Calculated properties

HfO2 (Pca21), Al on Hf's site next to Si on Hf's site, charge 0, spin 1/2, about C1 symmetry, nucleus: O with 1 Si at 1.67 Å and 2 Hf at 2.22 to 2.33 Å, 2.67 Å from the atom with the most spin by DD-PBE0 on HSE06 geometries (remark: a lower, rearranged state exists; the electron may be partly the host's own; the sign means little, as η is near 1) => quadrupole coupling eQVzz/h of ¹⁷O 4.44 MHz